{"formula": "CaAu2Si2", "sg": "I4/mmm", "case": "(100) surface, 12.9 Å film", "xc": "PBEsol+D3(BJ)", "WF [eV]": 4.3}
{"formula": "Rh5Zn4Si", "sg": "P4/mmm", "case": "(1 0 1) surface plane, d_slab = 11.6 Å", "xc": "N12", "WF [eV]": 3.8}
{"formula": "YCuS2", "sg": "P2_12_12_1", "xc": "HISS", "calculated bandgap [eV]": 2.5}
{"formula": "HfAuAg", "sg": "P4/mmm", "case": "(1 1 0) surface plane, d_slab = 7.5 Å", "xc": "r2SCAN", "E_surf [J/m2]": 1.3}
{"formula": "B11 TiAu", "sg": "P4/nmm", "case": "(100) surface, 8.3 Å film", "xc": "HISS", "remark": "doubtful: it includes the strain energy of another functional's geometry", "E_surf [J/m2]": 2.1}
{"formula": "FeAlGe", "sg": "P4/nmm", "case": "(0 0 1) surface plane, d_slab = 21.9 Å", "xc": "r2SCAN+rVV10", "E_surf [J/m2]": 1.7}
{"formula": "Cd2Zn2S3Te", "sg": "Pm", "case": "Al substituting for Zn (next to 3 S and 1 Te), 1 in 8", "xc": "r2SCAN", "lattice constant a [Å]": 6.738, "cell length b [Å]": 4.136, "lattice parameter c [Å]": 7.135, "avg. dopant–NN distance (4 neighbors) [Å]": 2.405, "atomic volume change ΔΩ/Ω0 [%]": 1.238}
{"formula": "SrAg2GaSn", "sg": "Imm2", "case": "(010) surface, 6.7 Å film", "xc": "vdW-DF3-opt2", "calculated bandgap [eV]": 0.0}